r2SCAN gives Ba5Mg4Ag4 (space group I4/m, tetragonal) a states at the Fermi level of 0.78 per eV per atom.

r2SCAN gives Y2CoAgC (space group P4/mmm, tetragonal) a states at the Fermi level of 0.43 per eV per atom.

r2SCAN predicts that Ba2Au4AlSn3 (space group P-4m2, tetragonal) has a states at the Fermi level of 0.41 per eV per atom.

r2SCAN predicts that YSc6Hf2 (space group P-6m2, hexagonal) has a states at the Fermi level of 0.73 per eV per atom.

r²SCAN+U gives CaLa7Mn8O24 (space group Pm, monoclinic) a states at the Fermi level of 0.096 per eV per atom.

r2SCAN predicts that ZnGe2P (space group Pmm2, orthorhombic) has a states at the Fermi level of 0.16 per eV per atom.

r2SCAN predicts that FePt9Al2 (space group P4/mmm, tetragonal) has a states at the Fermi level of 0.67 per eV per atom.

r2SCAN gives LuCo4B4 (space group P4_2/nmc, tetragonal) a states at the Fermi level of 0.33 per eV per atom.

r2SCAN predicts that Ca4Mg3Cu (space group P4/mmm) has a states at the Fermi level of 0.78 per eV per atom.

r2SCAN gives Pt4Sb3As (space group P-6m2) a states at the Fermi level of 0.47 per eV per atom.

r2SCAN predicts that MgMn2Ga2 (space group P4/mbm, tetragonal) has a states at the Fermi level of 0.22 per eV per atom.

r2SCAN gives La8Co3Ru (space group Cm, monoclinic) a states at the Fermi level of 0.78 per eV per atom.

r2SCAN predicts that Zr2BBi (space group P63/mmc) has a states at the Fermi level of 0.51 per eV per atom.

r2SCAN gives Ca2IrPtN (space group P4/mmm, tetragonal) a states at the Fermi level of 0.28 per eV per atom.

r2SCAN gives Y5Ru4Zn (space group P4/mmm, tetragonal) a states at the Fermi level of 0.66 per eV per atom.

r2SCAN gives Ca2Pt4Ga3Sn (space group P-4m2, tetragonal) a states at the Fermi level of 0.44 per eV per atom.